DFT results

At the r2SCAN+rVV10 level, Pnma NiGe(001) on Pm-3m SrMnO3(100) shows a shortest film–substrate distance of 1.82 Å and an interface dipole (ID) of -1.82 eV.
At the r²SCAN level, a Ta3Mn/a-SiO2 stack (remark: a learned potential made the glass) shows a Φm,eff of 3.953 eV and a workfunction of the detached gate metal of 3.832 eV.
According to r2SCAN+rVV10, F-43m CdSe(110) on P-4m2 InGaAs2(100) [zincblende (110)] has an ideal work of adhesion of 1.20 J/m^2, a shortest cross-interface distance d_min of 2.48 Å and an interfacial dipole step Δ_dip of 0.00 eV.
According to r2SCAN+rVV10, a film of I-42d AgInSe2(110) on I-42d CdGeAs2(110) (remark: not checked against measurements) has a ΔEv (film relative to the substrate) of -0.33 eV and a ΔEc (film relative to the substrate) of -0.11 eV.